DFT results

## trigonal SnLi₂F₆ in P-31m, (10-10)-oriented surface, against: Si
band alignment (HSE06, as a correction to r2SCAN+rVV10) results
HSE06 conduction-band discontinuity ΔE_C at the lowest-energy face with respect to silicon: 1.63 eV
HSE06 hole injection barrier from silicon at the most stable surface: 5.09 eV
minimum band offset relative to silicon (HSE06): 1.63 eV

## trigonal Cs₃KTe₂O₆ in P-3, (01-11)-oriented surface, against: Si
band alignment (HSE06, as a correction to r2SCAN+rVV10) results
remark: about 0.6 eV less on a face of like energy
HSE06 conduction-band discontinuity ΔE_C at the lowest-energy face with respect to silicon: 4.19 eV

## rhombohedral K₄Bi₂Si₂O₁₃C₂ in R-3m, (0001)-oriented surface, against: Si
band alignment (HSE06, as a correction to r2SCAN+rVV10) results
remark: the crystal distorts in a learned potential
HSE06 conduction-band discontinuity ΔE_C at the lowest-energy face with respect to silicon: 3.79 eV
HSE06 hole injection barrier from silicon at the most stable surface: 0.19 eV
minimum band offset relative to silicon (HSE06): 0.19 eV

## hexagonal CdOHCl in P6₃mc, (10-10)-oriented surface, against: Si
band alignment (HSE06, as a correction to r2SCAN+rVV10) results
HSE06 conduction-band discontinuity ΔE_C at the lowest-energy face with respect to silicon: 0.02 eV
HSE06 hole injection barrier from silicon at the most stable surface: 2.90 eV
minimum band offset relative to silicon (HSE06): 0.02 eV